Calculated properties

TiAg<sub>2</sub>BaSe<sub>3</sub>S [P1] by r²SCAN+rVV10 -> mean net atomic charge of Ag from Bader analysis 0.30 e, mean net atomic charge of Ba from Bader analysis 1.51 e, mean net atomic charge of Ti from Bader analysis 1.71 e, mean net atomic charge of Se from Bader analysis -0.93 e, mean net atomic charge of S from Bader analysis -1.02 e
Ir<sub>2</sub>Mg<sub>3</sub>La [C2/m] by r2SCAN -> mean net atomic charge of La from Bader analysis 1.50 e, mean net atomic charge of Mg from Bader analysis 1.47 e, mean net atomic charge of Ir from Bader analysis -2.95 e